Calculated properties

compound; symmetry; functional; result; experiment
NaCaNi4As4; P4/mmm; r2SCAN+rVV10; cell volume per atom 16.0 Å3/atom; -
K3Ni2F8; Pmma; r2SCAN+U; computed smallest valence-to-conduction band separation at the same k-point 1.04 eV; -
KLiCdS2; I-4m2, No. 119; r2SCAN+rVV10; computed smallest valence-to-conduction band separation at the same k-point 2.43 eV; -
Na2AuAs; Cmcm, No. 63; r²SCAN; E_f -0.59 eV/atom; -
NiTl7OF; P-3m1, No. 164; r²SCAN; "largest atomic magnetic moment 1.66 Bohr magnetons; magnetization 0.10 T; abs(P(E_F)) 3 %"; -
SmRu3B2; P6/mmm, No. 191; r²SCAN; "density 9.92 g/cc; E_hull (compound itself excluded from the hull) 23 meV/atom; density of states at the Fermi level 0.61 per eV per atom"; -
Ba3Lu2Hf3O12; R3, No. 146; HSE06; "computed smallest valence-to-conduction band separation at the same k-point 5.84 eV; density 8.59 g/cc; E_hull (compound itself excluded from the hull) 69 meV/atom"; -
Cu2S; P42_12, No. 90; r²SCAN; E_f -0.19 eV/atom; Cu2S (α): formation enthalpy = -79.5 kJ/mol (298.15 K)
Ag3F8; P-1, No. 2; r²SCAN; E_f -1.19 eV/atom; -
Li2CoBr4; Cmmm, No. 65; r2SCAN+rVV10; E_f -1.25 eV/atom; -
NaPd4P2; P4_2/mnm, No. 136; PBEsol; magnetization M 0.00 μB per atom; -
YMn3O6; C2/m; r2SCAN+U+rVV10; "largest atomic magnetic moment 3.30 Bohr magnetons; magnetization 0.00 T; energy gain of the FM state over the most stable alternative spin configuration -59 meV per magnetic atom"; -